Task: estimate the r²SCAN+U result for W2V2BiTbO12 in P21.
Answer: shear modulus 86 GPa and elastic modulus (E) 220 GPa

Q: What does r²SCAN+rVV10 give for Cu4Pr3Ba in Pmmm?
A: The shear modulus is 12 GPa and the elastic modulus (E) is 32 GPa.

Task: estimate the r²SCAN+rVV10 result for YSiTe3 in R-3.
Answer: shear modulus 15 GPa and elastic modulus (E) 38 GPa

In the lab, SrTiO3 (Pm-3m) shows a shear modulus of 116.8 GPa and a Young's modulus of 267 GPa.
Q: What does r2SCAN give for cubic strontium titanium oxide?
A: The shear modulus is 122 GPa and the elastic modulus (E) is 302 GPa.

Task: estimate the r2SCAN result for Hg2Lu in P6/mmm.
Answer: shear modulus 31 GPa and elastic modulus (E) 83 GPa

Task: estimate the r2SCAN result for PdBe2 in P63/mmc.
Answer: shear modulus 73 GPa and elastic modulus (E) 192 GPa

Q: What does r²SCAN+rVV10 give for Ba3NTe in P63/mmc?
A: The shear modulus is 14 GPa and the elastic modulus (E) is 35 GPa.

Q: What does r²SCAN+rVV10 give for Sb8O8BrCl3F4 in P1?
A: The shear modulus is 11 GPa and the elastic modulus (E) is 30 GPa.

Task: estimate the r2SCAN result for Cu3Mn in I4/mmm.
Answer: shear modulus 61 GPa and elastic modulus (E) 159 GPa

When La2CuO4 (Cmce) is measured, the shear modulus is 63 GPa (ceramic, corrected to zero porosity) and the Young's modulus is 152 GPa (ceramic, corrected to zero porosity).
Q: What does r²SCAN+U give for T′-phase lanthanum copper oxide?
A: The shear modulus is 66 GPa and the elastic modulus (E) is 170 GPa.

Q: What does r²SCAN+rVV10 give for SnSb2Te4 in R3m?
A: The shear modulus is 20 GPa and the elastic modulus (E) is 50 GPa.

Task: estimate the r2SCAN result for Ga3ZnCu3 in R-3m.
Answer: shear modulus 29 GPa and elastic modulus (E) 80 GPa

Task: estimate the r2SCAN result for BeReYB3 in Pbam.
Answer: shear modulus 179 GPa and elastic modulus (E) 414 GPa

Task: estimate the r²SCAN+rVV10 result for Zn2InAsSe2 in Imm2.
Answer: shear modulus 28 GPa and elastic modulus (E) 74 GPa

As measured, SnSe (Pnma) has a Young's modulus of 26.4 GPa (ultrasonic pulse echo). As measured, SnSe (α, Pnma) has a shear modulus of 16 GPa.
Task: estimate the r2SCAN result for SnSe (tin(II) selenide) in P213.
Answer: shear modulus 8 GPa and elastic modulus (E) 18 GPa

Q: What does r2SCAN give for Ni2SrP2 in I4/mmm?
A: The shear modulus is 43 GPa and the elastic modulus (E) is 110 GPa.

Task: estimate the r²SCAN+rVV10 result for CdMg2Te3 in Imm2.
Answer: shear modulus 13 GPa and elastic modulus (E) 36 GPa

Task: estimate the r2SCAN result for PdSc2Ge3 in P63/mmc.
Answer: shear modulus 41 GPa and elastic modulus (E) 107 GPa

Task: estimate the PBEsol result for Ru3Ti2Sc in P4/mmm.
Answer: shear modulus 96 GPa and elastic modulus (E) 249 GPa

Task: estimate the r2SCAN result for Ti5Li3N8 in R-3m.
Answer: shear modulus 143 GPa and elastic modulus (E) 347 GPa

Q: What does PBEsol give for SnScBa4Sb2O12 in R-3m?
A: The shear modulus is 89 GPa and the elastic modulus (E) is 221 GPa.

Task: estimate the r2SCAN result for ErCl3 (erbium trichloride) in C2/m.
Answer: shear modulus 8 GPa and elastic modulus (E) 21 GPa

Task: estimate the r2SCAN result for BiInPt2 in P-6m2.
Answer: shear modulus 40 GPa and elastic modulus (E) 108 GPa

Q: What does r²SCAN+rVV10 give for BaGe2Se5 in Fd-3m?
A: The shear modulus is 14 GPa and the elastic modulus (E) is 36 GPa.

Task: estimate the r2SCAN result for GaInAg2Te2Se2 in Pc.
Answer: shear modulus 16 GPa and elastic modulus (E) 42 GPa

Task: estimate the r2SCAN result for PtTiSi in F-43m.
Answer: shear modulus 78 GPa and elastic modulus (E) 203 GPa

Q: What does r2SCAN give for Zn2SiO4 in I-42d?
A: The shear modulus is 47 GPa.

Q: What does r2SCAN give for TiCrNiS4 in Imma?
A: The shear modulus is 44 GPa and the elastic modulus (E) is 114 GPa.

Task: estimate the r²SCAN+rVV10 result for CdSiSb2 in I-42d.
Answer: shear modulus 26 GPa and elastic modulus (E) 67 GPa

Task: estimate the r²SCAN+rVV10 result for Si2SbAs3 in Pbam.
Answer: shear modulus 19 GPa and elastic modulus (E) 45 GPa

Q: What does r2SCAN give for Au3GdO6 in P63mc?
A: The shear modulus is 26 GPa and the elastic modulus (E) is 70 GPa.

Q: What does r2SCAN give for Al6TaHf in P4/mmm?
A: The shear modulus is 107 GPa and the elastic modulus (E) is 251 GPa.